{"compound": "V_O in amorphous In-Ga-Zn-O (In:Ga:Zn = 3:2:1 at. ratio)", "system": "averaged over 5 O sites, each coordinated by 2 In, 1 Ga and 1 Zn", "method": "DFT-HSE06", "remark": "a learned potential made the glass; not checked against measurements", "minimum activation energy for a single vacancy jump, charge state +2 [eV]": 0.50}
{"compound": "F interstitial in amorphous In-Ga-Zn-O (In:Ga:Zn = 4:2:3)", "system": "mean across sites", "method": "DFT-r2SCAN", "remark": "a learned potential made the glass; not checked against measurements; a lower hop is often missed; one hop doesn't show how mobile it is", "lowest F hopping barrier, q = -1 [eV]": 1.33}
{"compound": "O-site Cl dopant in a-InGaZnO₄ (270 K/ps quench)", "system": "mean across sites", "method": "HSE06 (relaxed in HSE06)", "remark": "a learned potential made the glass; not checked against measurements; a lower hop is often missed; one hop doesn't show how mobile it is; the sites that gave a value needn't be typical", "lowest Cl hopping barrier, q = +1 [eV]": 1.80}
{"compound": "F on O's site in amorphous In-Ga-Zn oxide (In:Ga:Zn = 1:1:2)", "system": "mean over sites", "method": "HSE06 (relaxed in HSE06)", "remark": "a learned potential made the glass; not checked against measurements; a lower hop is often missed; one hop doesn't show how mobile it is; the sites that gave a value needn't be typical", "lowest F hopping barrier, q = +1 [eV]": 1.62}